Crystal & Symmetry & Case & Theory & Remark & Conduction-band effective mass [m₀] \\
\hline
LiCuCl$_{2}$ & R$\bar{3}$m & pressurized to 9 GPa & r²SCAN & doubtful & 0.43 \\
AlB$_{5}$N$_{6}$ & P$\bar{6}$2m & +1.5% [1$\bar{1}$00] uniaxial strain & rev-vdW-DF2 & doubtful & 1.01 \\